Computed values

V$_{2}$Al [Cmcm] | HSE06 | lowest optical phonon at the zone centre (negative if imaginary) -127.4 cm⁻¹
C$_{13}$H$_{9}$BrN$_{2}$O$_{2}$Te [P2$_{1}$/c] | rVV10 | lowest optical phonon at the zone centre (negative if imaginary) 15.67 cm⁻¹
Pb$_{2}$ZnO$_{3}$ [P-3m1] | SevenNet-0+D3(BJ) (machine-learned potential) | lowest optical phonon at the zone centre (negative if imaginary) -108.3 cm⁻¹
Rh$_{8}$AgAu [P2/m] | PBEsol | lowest optical phonon at the zone centre (negative if imaginary) 64.71 cm⁻¹
MgIrNiGa [F-43m] | r2SCAN | lowest optical phonon at the zone centre (negative if imaginary) 156.9 cm⁻¹
Pt$_{3}$Cu$_{2}$Al [Cmmm] | SevenNet-0 (machine-learned potential) | lowest optical phonon at the zone centre (negative if imaginary) 49.56 cm⁻¹
LiLuF$_{4}$ [P2/c] | SevenNet-0+D3(BJ) (machine-learned potential) | lowest optical phonon at the zone centre (negative if imaginary) 96.94 cm⁻¹
Mg3SSeTe [Imm2] | PBEsol | lowest optical phonon at the zone centre (negative if imaginary) 54.24 cm⁻¹ | mean electronic relative permittivity 4.943 | long-wavelength refractive index (mean over directions) 2.223
tetragonal TlS [I4/mcm] | PBEsol | lowest optical phonon at the zone centre (negative if imaginary) 18.19 cm⁻¹
Ba$_{2}$AgTl$_{4}$Al$_{3}$ [P-4m2] | PET-OMat-S (machine-learned potential) | lowest optical phonon at the zone centre (negative if imaginary) 14.70 cm⁻¹
MoTiCSi [R3m] | PET-MAD-S 1.6 (machine-learned potential) | lowest optical phonon at the zone centre (negative if imaginary) 186.2 cm⁻¹
CsCaP [P4/nmm] | MACE-MPA-0 (machine-learned potential) | lowest optical phonon at the zone centre (negative if imaginary) 54.79 cm⁻¹
Pt$_{2}$Cu$_{3}$ [I4/mmm] | EAM (force field) (remark: doubtful: it relaxed to a cell whose proportions differ from the given one's by over 8%) | lowest optical phonon at the zone centre (negative if imaginary) 67.05 cm⁻¹
SnGe2Si3N8 [Pm] | MACE-MPA-0 (machine-learned potential) | lowest optical phonon at the zone centre (negative if imaginary) 92.92 cm⁻¹
CsIO3 [R3m] | r2SCAN | lowest optical phonon at the zone centre (negative if imaginary) 80.80 cm⁻¹
Cr$_{2}$TiTa$_{2}$C$_{5}$ [R3m] | SevenNet-l3i5 (machine-learned potential) | lowest optical phonon at the zone centre (negative if imaginary) 53.82 cm⁻¹
Sc$_{4}$Pt$_{2}$PdNi [R-3m] | PET-OMat-S (machine-learned potential) | lowest optical phonon at the zone centre (negative if imaginary) 41.04 cm⁻¹
Mg$_{3}$Hg$_{2}$ZnTe$_{6}$ [Cm] | MACE-MPA-0 (machine-learned potential) | lowest optical phonon at the zone centre (negative if imaginary) 23.58 cm⁻¹
HfPd$_{4}$In$_{3}$ [R-3m] | PET-OMAD-S (machine-learned potential) | lowest optical phonon at the zone centre (negative if imaginary) 56.31 cm⁻¹
AuGaGeSe$_{4}$ [I-4] | MACE-MPA-0 (machine-learned potential) | lowest optical phonon at the zone centre (negative if imaginary) 26.89 cm⁻¹
La3Pt2N3P2 [I4/mmm] | PBEsol | lowest optical phonon at the zone centre (negative if imaginary) -51.71 cm⁻¹
RbYBiH [R3m] | PET-OMAD-S (machine-learned potential) | lowest optical phonon at the zone centre (negative if imaginary) 48.88 cm⁻¹
Ru5Al3 [Cmmm] | PET-OMat-S (machine-learned potential) (remark: not the ground state) | lowest optical phonon at the zone centre (negative if imaginary) 103.1 cm⁻¹
C3H5NO2 [P-1] | rVV10 | lowest optical phonon at the zone centre (negative if imaginary) 71.92 cm⁻¹
Ag2ScAlS2Te2 [C2, #5] | PET-MAD-S 1.6 (machine-learned potential) | lowest optical phonon at the zone centre (negative if imaginary) 23.24 cm⁻¹
C$_{6}$H$_{4}$ClNO$_{2}$ [P1], at 6 gigapascals | r²SCAN+D3(BJ) | lowest optical phonon at the zone centre (negative if imaginary) 102.6 cm⁻¹
La$_{5}$AuS$_{8}$ [I-4] | SevenNet-l3i5 (machine-learned potential) | lowest optical phonon at the zone centre (negative if imaginary) -52.57 cm⁻¹
Pb3GeSe4 [R-3m] | GFN1-xTB (tight binding) | lowest optical phonon at the zone centre (negative if imaginary) -193.9 cm⁻¹
In$_{3}$HfRh$_{8}$ [P3m1] | PET-MAD-S 1.6 (machine-learned potential) | lowest optical phonon at the zone centre (negative if imaginary) -113.2 cm⁻¹
Sc$_{2}$W [I4/mmm] | PET-MAD-S 1.6 (machine-learned potential) | lowest optical phonon at the zone centre (negative if imaginary) 160.6 cm⁻¹
Hf$_{3}$Zr$_{3}$RuBi$_{2}$ [P-62m] | SevenNet-l3i5 (machine-learned potential) | lowest optical phonon at the zone centre (negative if imaginary) 34.54 cm⁻¹
IrRuNi$_{4}$Al$_{6}$ [I4mm] | PBEsol | lowest optical phonon at the zone centre (negative if imaginary) 116.7 cm⁻¹